Crystal & Space group & Theory & Remark & Alloy formation enthalpy from the Pm parent compounds In$_3$GaPAs$_3$ and Al$_3$GaPAs$_3$ [meV per atom] \\
\hline
ordered Al$_{0.25}$In$_{0.5}$Ga$_{0.25}$P$_{0.25}$As$_{0.75}$ & Pm & DFT (PBE) & - & 7.068 \\
Al5InGa2P2As6 & Pm & HSE06 hybrid DFT & doubtful: it includes the strain energy of another functional's geometry & 3.795 \\